According to r2SCAN+rVV10, HfP2S6 (R3) has an energy above the convex hull of 0.0 meV/atom, an atomization energy per atom of 4.37 eV/atom, a calculated density of 3.43 g/cc and a formation enthalpy with spin-orbit coupling of -0.784 eV/atom.